DFT results

| formula | case | functional | remark | mean bond length ⟨r⟩ of the stretching bonds [Å] |
|---|---|---|---|---|
| α-cristobalite SiO2(101) with a single-silanol density of 4.9 nm⁻² | band of the antisymmetric Si-O stretch of O bonded to two Si (one mode per cell) at the reacting site after the step O-H* + SiPh(OMe)3 → O-SiPh(OMe)2* + MeOH, A_cell = 1.6 nm² | DFT (PBEsol) | the product may have lower forms | 1.622 |
| Si(100)-(2×1), with one H on each dimer atom | band of the Si-Si stretch of Si bonded to three C and Si (mixed with the motion of the slab's own bonds; one mode per cell) at the reacting site after the step Si-H* + SiMe3(NMe2) → Si-SiMe3* + HNMe2, 1.2 nm² cell | rev-vdW-DF2 | the product may have lower forms | 2.384 |